Au2CdIn2 (No. 194) / r²SCAN / formation energy per atom: -0.25 eV atom⁻¹